- substitutional Si at a site 1.5 Å below the W(100) surface: RPBE on rescaled rev-vdW-DF2 geometries (remark: the same calculation in rev-vdW-DF2 missed its lab check on pure metals) reaction energy ΔE for host + Si(s) → Si-substituted host + W(s) 0.45 eV, E_segr from a like site at 4.6 Å depth to this site (negative if exothermic) -0.44 eV
- substitutional Al at a site 2.1 Å below the Cu(111) surface: rev-vdW-DF2 (remark: this method missed its lab check on pure metals) reaction energy ΔE for host + Al(s) → Al-substituted host + Cu(s) -0.65 eV, E_segr from a like site at 4.1 Å depth to this site (negative if exothermic) 0.05 eV